Calculated properties

Within r²SCAN, Y2Co2In (C2/c) is found to have a mean Bader basin volume (Y) of 16.7 Å³, a mean Bader basin volume (Co) of 21.0 Å³ and a mean Bader basin volume (In) of 26.7 Å³.